At the HLE16 level, molybdenite (molybdenum disulfide) (P6<sub>3</sub>/mmc) shows a calculated largest E<sub>g</sub> near the Fermi energy of 1.082 eV and a calculated energy gap between occupied and unoccupied states of 1.082 eV.
According to r²SCAN, a (10-10)-oriented surface of trigonal Au<sub>2</sub>Cu<sub>3</sub>InSn<sub>6</sub> (P-3m1) (7.4 Å film) has a vacuum work function of 4.47 eV.
At the MS-B86bl level, a neutral iridium monovacancy (V<sub>Ir</sub>) in tetragonal IrRh<sub>2</sub>Al<sub>3</sub> (P4/mmm) (24-atom cell) shows a near-Fermi-level density of states (DOS, window half-width ≈ 0.4 eV) of 0.287 states/eV per atom.
According to PBEsol, lead at the iridium position (Pb<sub>Ir</sub>) in hexagonal Ca<sub>5</sub>Ir<sub>3</sub>O<sub>12</sub> (P-62m) (1 in 6) has a substitution energy of 0.24 eV.
At the HISS level, the (001) surface of TiNb10 (C2/m) (18.5 Å film) shows a calculated E<sub>gap</sub> of 0.00 eV.
According to PBEsol, the (100) surface of Rb2CuTaS4 (Fddd) (4.1 Å film) has a vacuum work function of 3.53 eV.
According to LDA, neutral silicon on the nickel site (Si<sub>Ni</sub>) in tetragonal ScRuNiSi<sub>2</sub> (I-4m2) (25-atom cell, from the pure elements) (remark: doubtful: it includes the strain energy of another functional's geometry) has a ΔE<sub>f</sub> of 1.23 eV.
At the rMS-RPBEl level, cubic YbNi<sub>2</sub>Sn (Pm-3m) (remark: doubtful: it includes the strain energy of another functional's geometry) shows an enthalpy of formation of -0.24 eV per atom.
At the PET-OMAD-S (machine-learned potential) level, Pd substituting for Hf in rock-salt HfN (Fm-3m) (1 in 16) shows a substitution energy of 4.47 eV.
At the HSE06 level, Rb3K2CuAs2 (R-3m) shows a compression modulus of 18 GPa.
According to HSE06@PBE, a (010)-oriented surface of monoclinic LaCO (C2/m) (5.9 Å film) has an EA of 0.83 eV.
According to PET-OMat-S (machine-learned potential), a neutral Ca-on-Zn antisite in CaLaZn (I4mm) (27-atom cell, from the pure elements) has a ΔE<sub>f</sub> of 1.30 eV.
At the r²SCAN level, cubic Sn<sub>4</sub>Ge<sub>3</sub>C (P-43m) shows a mass density of 5.809 g cm⁻³, a mean nearest-neighbor separation of 2.426 Å, an a-axis length of 5.862 Å, an average bond length from C to its 4 closest atoms of 2.307 Å and an average bond length from Ge to its 4 closest atoms of 2.625 Å.
According to vdW-DF-C09, a (11-20)-oriented surface of trigonal VWAl (P3m1) (4.3 Å film) has a vacuum work function of 4.40 eV.
According to PBEsol, Zr8GaCo3 (P422) has a compression modulus of 125 GPa.
According to N12, Sc6Zn5Si (Cmmm) has a near-Fermi-level density of states (DOS, window half-width ≈ 0.4 eV) of 0.741 states/eV per atom.